{"formula": "K2NaAsCl6", "sg": "Fm-3m", "case": "at 4 GPa", "xc": "r2SCAN", "calculated band gap [eV]": 3.39}
{"formula": "SnZnCu2S4", "sg": "No. 121", "xc": "HSEsol", "calculated band gap [eV]": 1.09}
{"formula": "monoclinic HfO2", "sg": "No. 14", "xc": "GLLB-SC", "calculated band gap [eV]": 6.94, "measured": "band gap = 5.8 eV (monoclinic)"}
{"formula": "hexagonal BaCl2", "xc": "PBE0@PBE", "calculated band gap [eV]": 6.62}
{"formula": "Pb2Si4CGe5", "sg": "No. 156", "case": "at 4.5 GPa", "xc": "r²SCAN+rVV10", "calculated band gap [eV]": 0.00}
{"formula": "ordered CdSe0.5S0.5", "sg": "No. 115", "case": "(001) plane strained biaxially by +0.75%", "xc": "HSEsol", "calculated band gap [eV]": 1.56}
{"formula": "Ca3SiSe", "sg": "Imma", "case": "-1% biaxial strain in the (001) plane", "xc": "HSE06@PBE", "calculated band gap [eV]": 0.97}
{"formula": "ordered Sc0.5Ga0.5N", "sg": "No. 123", "case": "+1.6% uniaxial deformation along [110], cell otherwise fixed", "xc": "optB88-vdW", "calculated band gap [eV]": 0.00}
{"formula": "AlPN2", "sg": "No. 160", "xc": "PBEsol", "calculated band gap [eV]": 0.29}
{"formula": "SnCdO3", "sg": "No. 155", "xc": "HSE06@PBE", "calculated band gap [eV]": 1.92, "measured": "SnCdO3 (perovskite): band gap = 3.0 eV"}
{"formula": "ordered GaSe0.25S0.75", "sg": "No. 156", "xc": "PBE0@PBE", "calculated band gap [eV]": 2.79}
{"formula": "θ-Al2O3", "xc": "vdW-DF", "calculated band gap [eV]": 4.59, "measured": "band gap = 7.4 eV (θ)"}
{"formula": "ordered PbSn2S1.5Se1.5", "sg": "No. 6", "case": "-1.5% uniaxial deformation along [001], cell otherwise fixed", "xc": "LDA", "calculated band gap [eV]": 0.00}
{"formula": "Al5AuS8", "sg": "No. 216", "xc": "PBE0", "calculated band gap [eV]": 2.75}
{"formula": "SnFe2BaO6", "sg": "No. 146", "case": "in the unit cell of BaFe2TiO6", "xc": "PBEsol", "calculated band gap [eV]": 0.37}
{"formula": "InTeCl", "sg": "P63mc", "xc": "PBE0@PBE", "calculated band gap [eV]": 1.92}
{"formula": "AuSbS2", "sg": "No. 12", "case": "at 1 GPa", "xc": "optB88-vdW", "calculated band gap [eV]": 0.00}
{"formula": "KCsHCl", "sg": "No. 99", "xc": "HSE06@PBE", "calculated band gap [eV]": 3.94}
{"formula": "LaBN2", "sg": "No. 2", "case": "(010) plane strained biaxially by +1.5%", "xc": "PBEsol", "calculated band gap [eV]": 2.05}
{"formula": "ordered Si0.5Ge2.5N4", "sg": "No. 6", "xc": "HSE06", "calculated band gap [eV]": 4.12}
{"formula": "Na2LiSbI6", "sg": "No. 83", "xc": "HSE06@PBE", "calculated band gap [eV]": 0.62}
{"formula": "ordered Sn0.25Si0.75C", "sg": "No. 8", "xc": "HSE06@PBE", "calculated band gap [eV]": 2.87}
{"formula": "LuScO3", "sg": "No. 148", "xc": "PBE", "calculated band gap [eV]": 4.41}
{"formula": "ordered InP0.5As0.5", "sg": "No. 115", "xc": "HSE06@PBE", "calculated band gap [eV]": 0.77}
{"formula": "wurtzite BeTe", "case": "uniaxial strain ∥ [11-20]: -0.75%", "xc": "PBEsol", "calculated band gap [eV]": 2.03, "measured": "unstrained BeTe (zinc blende, F-43m): band gap = 2.8 eV (300 K, indirect, optical reflection)"}
{"formula": "fluorite CdF2", "case": "(001) plane strained biaxially by -1.2%", "xc": "GW (G₀W₀@PBE)", "calculated band gap [eV]": 5.64, "measured": "unstrained CdF2 (Fm-3m): band gap = 8.0 eV (approximate value)"}
{"formula": "Sn2Si3CGe4", "sg": "No. 160", "case": "(0001) biaxial strain, ε∥ = +3%, ε⊥ = 0", "xc": "PBEsol", "calculated band gap [eV]": 0.00}
{"formula": "ordered MoS0.5SeTe0.5", "sg": "No. 156", "case": "(0001) biaxial strain, ε∥ = +1.5%, ε⊥ = 0", "xc": "HSE06@PBE", "calculated band gap [eV]": 0.81}
{"formula": "TiO2", "sg": "No. 154", "case": "in the unit cell of GeO2", "xc": "PBE", "calculated band gap [eV]": 3.54, "measured": "unstrained TiO2 (anatase, I41/amd): band gap = 3.28 eV (commercial powder, 9 m2/g)"}
{"formula": "RuSe2", "sg": "No. 58", "case": "uniaxial strain ∥ [010]: -0.8%", "xc": "PBE0", "calculated band gap [eV]": 2.05, "measured": "unstrained RuSe2 (Pa-3): band gap = 0.9 eV"}
{"formula": "GaSc2BBi4", "sg": "No. 156", "case": "in the unit cell of GaAl2BBi4", "xc": "PBE", "calculated band gap [eV]": 0.00}
{"formula": "Mo3TaS8", "sg": "No. 44", "case": "+1% uniaxial deformation along [001], cell otherwise fixed", "xc": "vdW-DF", "calculated band gap [eV]": 0.00}